DFT results

amorphous 1:1:2 indium-gallium-zinc oxide, In atom (with a share of the trapped electrons; neighbours O at 2.11, 2.15, 2.42 and 2.63 Å; nearest metal Zn at 2.56 Å; 1.63 Å from the defect) at an O vacancy (charge 0; the missing O was bonded to 1 In and 3 Zn; nearest metals In at 1.6 Å, Zn at 1.8 Å, Zn at 2.3 Å, Zn at 2.4 Å and Ga at 3.6 Å)
functional: r2SCAN
remark: not checked against measurements; a learned potential made the glass; with the core hole its sign may differ
initial-state ΔBE(In 1s) vs. the In mean in the defect-free film: 0.42 eV
In 1s BE shift (initial state only, same atom, defective minus pristine): 0.42 eV

zinc-blende cadmium(II) sulfide (F-43m), Ti interstitial
functional: r2SCAN with HSE06 band edges
remark: a lower state may be missing; a further charge may be stable
most positive stable charge state: 4 e
lowest stable defect charge state: 1 e

gas-phase dissociation Bi(vinyl)2⁻ → Bi(vinyl)⁻ + C2H3
functional: ωB97M-V//ωB97X-D3(BJ)
remark: not checked against measurements
E$_{diss}$ at 0 K: 2.27 eV

amorphous 1:3:2 indium-gallium-zinc oxide, Ga atom (neighbours O at 1.84, 1.85, 1.87 and 1.88 Å; nearest metal In at 3.00 Å; 2.71 Å from the defect) at interstitial H (charge 0; as H on metal; nearest metals In at 2.2 Å, Ga at 2.7 Å, Ga at 2.9 Å, Zn at 3.0 Å and Zn at 3.0 Å)
functional: HSE06 on r2SCAN geometries
remark: a learned potential made the glass; this form is never the stable one in HSE06
s-channel spin population in the atom's projector augmented-wave sphere: -0.001 electrons
spin-up minus spin-down p occupancy of the atom's PAW sphere: -0.002 electrons
spin-up minus spin-down d occupation in the atom's PAW sphere: 0.000 electrons

a vacancy of Mo beside an adatom of H in free-standing monolayer 2H-MoSe2
functional: HSE06
remark: such sites, shapes and spins missed their lab check
total spin moment, charge state +1: 2 μ_B
d$_{NN}$(H–Se), q = +1: 1.48 Å
perpendicular height of the H atom above the sheet's outermost atomic plane for q = +1: 1.20 Å
atomic charge of H by Bader partitioning, total charge +1: -0.08 e
total spin moment, charge state 0: 3 μ_B
d$_{NN}$(H–Se), q = 0: 1.48 Å

InGaZnO$_{4}$ in a low-density amorphous state at 5.53 g/cm³, Ga atom (neighbours O at 1.77, 1.77 and 1.80 Å; nearest metal In at 3.17 Å; 2.23 Å from the defect) at an O vacancy (charge +2; the missing O was bonded to 2 In, 1 Ga and 1 Zn; nearest metals Ga at 2.2 Å, In at 2.3 Å, In at 2.6 Å, Zn at 3.7 Å and Zn at 3.7 Å)
functional: r2SCAN
remark: not checked against measurements; a learned potential made the glass; includes a lasting rearrangement of the glass; without the cell's charged background, about 0.2 eV higher per unit of positive charge; with the core hole its sign may differ
initial-state ΔBE(Ga 1s) vs. the Ga mean in the defect-free film: 0.97 eV
Ga 1s BE shift (initial state only, same atom, defective minus pristine): 1.02 eV

HF adsorbed on a bare GaP(110) slab, adsorbed without dissociation, 0.80/nm²
functional: rev-vdW-DF2//r2SCAN+rVV10
remark: the same calculation in r2SCAN+rVV10 missed its lab check
binding energy to the surface (negative if bound): -0.56 eV

regular Si atom (as a self-trapping site) near the interface of HfO2/SiO2 on Si0.75Ge0.25(001) strained to Si, 0.9 Å into the amorphous SiO2 from interface 3, the second interface of SiO2 with HfO2, at a site bonded to 4 O
functional: r2SCAN
remark: one site in one model; shallow levels aren't counted
stable charge state q for E$_{F}$ anywhere in the Si$_{0.75}$Ge$_{0.25}$ band gap: 0.00 e

gas-phase dissociation SiMe2(OiPr) → SiMe(OiPr) + CH3
functional: ωB97M-V//ωB97X-D3(BJ)
remark: not checked against measurements
bond strength (BDE, 0 K): 2.07 eV

α-AlF$_{3}$(11-20) surface, reaction Al* + 3 F* + 2 SiCl4(g) → Al vacancy + AlFCl2(g) + 2 SiFCl3(g) at a top Al atom (originally bonded to 5 F), A = 1.39 nm² per surface cell
functional: r2SCAN+rVV10
remark: this method missed its lab check on which materials etch
overall ΔE per removed atom: 3.63 eV

monoclinic HfO2 (P21/c), interstitial B, charge 0, spin 1/2, about C1 symmetry, nucleus: O with 1 B at 1.48 Å and 3 Hf at 2.10 to 2.21 Å, 1.48 Å from the atom with the most spin
functional: DD-PBE0 on HSE06 geometries
remark: this charge is never the stable one
¹⁷O isotropic hyperfine coupling constant: -10.7 MHz
b(¹⁷O) in A∥ = a + 2b: -6.60 MHz
e²qQ/h for ¹⁷O: -3.03 MHz
site spin magnetisation (Voronoi-cell integration): 0.052 electrons

a-Si$_{3}$N$_{4}$ surface bearing 4.3 NH$_{2}$ groups and 4.3 NH groups per nm², reaction RuO4 → RuO4* (in which the surface's Si-N bond parts), 1.16 nm² supercell, gas pressure 10 Pa
functional: transition-state theory on r2SCAN+rVV10
remark: this method missed its lab check on sticking probabilities; an unconfirmed saddle; its edge-sharing tetrahedra may be unusually reactive; one patch of a glass that a learned potential made; the slab has a lower form; with estimated vibrations
log10 of the reaction probability at 250 °C: -9.2

ligand-exchange pathway from WOF$_{4}$ + Zn(C$_{2}$H$_{5}$)$_{2}$ to WO(C$_{2}$H$_{5}$)F$_{3}$ + Zn(C$_{2}$H$_{5}$)F in the gas phase
functional: ωB97M-V//ωB97X-D3(BJ)
remark: not checked against measurements
heat of reaction ΔH at 298 K: 8.6 kJ mol⁻¹
reaction free energy ΔG at 100 °C and 1 bar: 7.0 kJ mol⁻¹
reaction free energy ΔG at 200 °C and 1 bar: 6.3 kJ mol⁻¹
reaction free energy ΔG at 300 °C and 1 bar: 5.6 kJ mol⁻¹
reaction free energy ΔG at 400 °C and 1 bar: 4.8 kJ mol⁻¹

HF attack in aqueous solution that breaks the Si–Si bond of SiH(OH)-Si on a (100)-type edge of a ten-atom silicon cage passivated with hydrogen, with 3 extra explicit water molecules and 1 M etchant, via an associative route
functional: ωB97M-V/SMD//B3LYP-D4
remark: this method missed its lab check; the change with temperature is unreliable
free energy of activation ΔG$_{act}$ (80 °C, max. rise from reactants or any prior minimum): 76.9 kJ mol⁻¹
log10(k$_{Eyring}$/s⁻¹) per bond at 80 °C with 1 mol/L etchant: 1.5

amorphous GaZnO_x (Ga/Zn = 2/1), O atom (neighbours Ga at 1.85 Å (which has 3 O), Ga at 1.87 Å (4 O), Ga at 1.99 Å (5 O); 3.48 Å from the defect) at an O vacancy (charge +1; the missing O was bonded to 2 Ga and 1 Zn; nearest metals Ga at 1.8 Å, Zn at 2.4 Å, Ga at 3.0 Å, Ga at 3.1 Å and Ga at 3.2 Å)
functional: LAK on r2SCAN geometries
remark: not checked against measurements; a learned potential made the glass; this form is never the stable one in HSE06
isotropic ¹⁷O hyperfine constant a$_{iso}$: -59.0 MHz
principal ¹⁷O HFCC (smallest in magnitude): -48.4 MHz
¹⁷O hyperfine principal value (intermediate in magnitude): -49.0 MHz
largest-magnitude principal value of the ¹⁷O hyperfine tensor: -79.5 MHz

beta-gallia, O vacancy, charge +1, spin 1/2, on the O site with 3 Ga at a mean 1.91 Å, about Cs symmetry, nucleus: O with 3 Ga at 1.84 to 1.95 Å, 1.84 Å from the atom with the most spin, mean of 2 alike
functional: HSE06
remark: this charge is never the stable one
¹⁷O HFC principal value A$_{ii}$ (lowest in magnitude): -36.3 MHz
intermediate-magnitude principal value of the ¹⁷O hyperfine tensor: -36.9 MHz
largest-magnitude principal value of the ¹⁷O hyperfine tensor: -66.0 MHz
core correction A$_{1c}$ to the ¹⁷O Fermi-contact hyperfine coupling: 7.25 MHz

Pca2_1 ZrO$_{2}$ (111) slab in vacuum (5 cation layers), polar axis ∥ c, uncapped, with in-plane lattice relaxation, areas quoted as cut
functional: r2SCAN+rVV10
remark: not checked against measurements
total energy of the corresponding bulk phase relative to the bulk m-phase (P21/c): 34.8 meV per cation
vacuum level offset ΔE$_{vac}$ (positive polar face minus negative polar face): -1.57 eV

CH$_{3}$O on Br/Mo(110) at an Br precoverage of 5.3 atoms/nm², lateral cell area: 1.12 nm²
functional: rev-vdW-DF2
remark: the layer rearranges into a higher form than its reference, and a lower one may exist
nearest-neighbour O_ads–Mo_surf distance: 2.11 Å
C–H bond length in the adsorbate: 1.10 Å
C–O bond length in the adsorbate: 1.44 Å

hexagonal gallium mononitride (GaN) (P6$_{3}$mc), B4 structure, fully relaxed (pure) shear in the (10-10)[0001] system
functional: r2SCAN
remark: on a k-mesh that may miss the band edges; past the first instability in r2SCAN
calculated band gap at 35% shear strain: 0.60 eV
calculated band gap at 36.8% shear strain: 0.54 eV

gas-phase reaction Al(Me-amd)(C2H5)2 → Al(Me-amd)(C2H5) + C2H5, Me-amd: N,N'-dimethylacetamidinate
functional: RPBE//PBE0-D3(BJ)
remark: not checked against measurements
ΔH$_{rxn}$ at 298 K: 277.3 kJ mol⁻¹

wz-GaN with Si and compensating vacancies on 18.8% and 6.25% of the cation lattice sites, respectively, zero stress, one Ga$_{36}$Si$_{9}$N$_{48}$ special quasirandom structure (SQS)
functional: r2SCAN
remark: not checked against measurements
c-axis longitudinal speed of sound under open-circuit conditions: 8.32 km s⁻¹

alpha-quartz SiO2 (P3221), N on O's site, net spin 1 μB at charge 0 and 0 μB at charge -1
functional: DD-r2SCAN
(0/1-) charge transition level above the VBM: 5.64 eV
(0/1-) charge transition level below the CBM: 4.94 eV

W adatom on Si-terminated W5Si3-type W5Si3(110), ideal truncation of the bulk crystal
functional: PBEsol
remark: the same calculation in r2SCAN missed its lab check on pure metals' adatoms; its lowest form is W on Si's site plus Si adatom; a lower path may exist; another, rearranged cut of this plane is lower
migration energy barrier in the [001] direction: 1.49 eV
diffusion activation energy parallel to [001], including the defect formation energy, for the stoichiometric crystal at 300 °C: 2.77 eV
saddle-point energy E$_{sp}$ for jumps parallel to [001], measured from the unreconstructed defect: 0.79 eV
diffusion barrier E$_{m}$ perpendicular to [001]: 1.51 eV
E$_{f}$ + E$_{m}$, diffusion ⊥ [001], stoichiometric, 300 °C: 2.78 eV
transition state energy E$_{TS}$ across [001] with the unreconstructed defect as the energy zero: 0.80 eV

an O vacancy with added SH near the interface of amorphous HfO2 on amorphous In2O3, 0.6 Å into the amorphous In2O3 from interface 1
functional: HISS
remark: one site in one model; a lower structure may be missing; the passivant doesn't stay bonded at the defect; not checked against measurements
E$_{bind}$ (>0 = bound) relative to free SH•, charge +2 before and after: 0.90 eV

thermal ALD of Rh on Rh(111) from Rh(acac)3, then Al(CH3)3, doses: 10 Pa for 2 s then 100 Pa for 10 s, with 5 s purges, acac: acetylacetonate
functional: a mean-field microkinetic model on optB88-vdW//rev-vdW-DF2 (worse than guessing on published processes)
remark: this model missed its lab check; the model has no sink for the precursor's carbon, so any that stays limits growth; saturation is unsure, as dense layers rebuild the surface; no growth of Rh, with solid C favoured; that may be false, as this functional puts deposition too far uphill; not yet steady
net per-cycle Rh growth at 100 °C: 0.00 atoms/nm²

Ruddlesden-Popper Sr3Ti2O7 with 1 Pb for Sr in 2 formula units, stress-free, space group P1, the ideal Ruddlesden-Popper cell's axes a ≤ b
functional: PBEsol
remark: the same calculation in PBEsol on the r2SCAN+rVV10 structure missed its lab check
clamped-ion permittivity ε$_{∞}$,a: 6.04
ε^∞_bb: 5.96
cc component of the high-frequency dielectric tensor ε$_{∞}$: 5.72

2×1 reconstruction of the clean Ge(001) surface, reaction Si2H6(g) → Si2H5* + H* (dissociative adsorption; Si2H5 goes to the Sn atom and H to the Ge atom) at neighbouring atoms of two dimers in one row (bare Ge and bare Sn), lateral cell area of 2.56 nm²
functional: transition-state theory on r2SCAN+rVV10
remark: this method missed its lab check on barriers
log10 of the rate in s⁻¹ per unoccupied site for gas-phase reactant at 1 Torr crossing the barrier at 300 °C: 0.3
log10 of the rate in s⁻¹ per unoccupied site for gas-phase reactant at 1 Torr crossing the barrier at 400 °C: 0.5
log10 of the rate in s⁻¹ per unoccupied site for gas-phase reactant at 1 Torr crossing the barrier at 500 °C: 0.6
log10 k (s⁻¹) for barrier crossing from the adsorbed state, 300 °C: 7.0
log10 k (s⁻¹) for barrier crossing from the adsorbed state, 400 °C: 7.7
log10 k (s⁻¹) for barrier crossing from the adsorbed state, 500 °C: 8.3

aluminum substituted for ruthenium at the coincidence-site-lattice (CSL) interface of RuAl(110) and Ti(0001), antisite coverage of one per 1.26 nm², surface unit cells matched 10:18, relative rotation 5.3°, -2.2% and -4.2% strain on Ti
functional: r2SCAN
remark: not checked against measurements; an idealized interface, with no sites tried inside the Ti; a lower structure may exist; a lower, rearranged form isn't counted; the conductor would break within itself first
E$_{seg}$^FS, antisite from bulk RuAl to the RuAl fracture surface (negative = binding): -1.16 eV

amorphous InGaO_x (In/Ga = 2/1), O atom (bonded to 3 In and 1 Ga; 3.55 Å from the defect) at interstitial H (charge +1; as a hydroxyl; nearest metals Ga at 2.4 Å, In at 2.7 Å, Ga at 2.8 Å, Ga at 3.0 Å and In at 3.2 Å)
functional: LAK on r2SCAN geometries
remark: such values missed their lab check; a learned potential made the glass
¹⁷O QCC (C_Q): -3.12 MHz

intermediate in the gas-phase formation of Ni(CH$_{2}$CHCH$_{2}$)(CH$_{3}$) and Al(CH$_{2}$CHCH$_{2}$)(CH$_{3}$)$_{2}$ from Ni(CH$_{2}$CHCH$_{2}$)$_{2}$ and Al(CH$_{3}$)$_{3}$ via ligand exchange, singlet, both breaking and forming bonds present
functional: PW6B95-D3(BJ)//ωB97X-D3(BJ)
remark: not checked against measurements
relative enthalpy at 298 K (vs. separated reactants): -32.1 kJ mol⁻¹

aqueous cleavage of the Ti-N bond of Ti(OOH)(OH)2-NHTi(OH)3 (a cluster model of titanium nitride in peroxide) by HF, explicit solvation by 3 further H2O, 1 mol dm⁻³ etchant, mechanism in which the metal first coordinates the new ligand
functional: PBE0-D3(BJ)/SMD//B3LYP-D4
remark: this method missed its lab check; includes the metal's uptake of water; the metal may hold too few waters; forms with a further bridge, which can be much lower, were left out
relative Gibbs energy of the pre-reactive complex (25 °C, separated reactants as zero): 8.8 kJ mol⁻¹
free energy of TS1 (Ti–F formation with H transfer) relative to the isolated reactants at 25 °C: 11.6 kJ mol⁻¹
Gibbs energy with respect to the infinitely separated reactants of the intermediate with the bond intact and a new group other than water coordinated to the metal at 25 °C: -35.9 kJ mol⁻¹
Gibbs free energy change ΔG on going from the separated reactants to the second TS (Ti–N scission) at 25 °C: -2.7 kJ mol⁻¹
free energy of the product complex with respect to the isolated reactants at 25 °C: -74.5 kJ mol⁻¹

splitting of Al(CH$_{3}$)$_{3}$* into Al(CH$_{3}$)$_{2}$* + CH$_{3}$* on the mixed aluminum/cobalt-terminated CoAl(110) surface
functional: r2SCAN+rVV10//rev-vdW-DF2
remark: the same calculation in rev-vdW-DF2 missed its lab check; it probably has a faster way to split; DFT didn't follow the whole path; the slab's lower magnetic state isn't used
energy barrier for the surface reaction from the adsorbed initial state: 0.08 eV
E$_{a}$,app (from the gas-phase reactant): -1.62 eV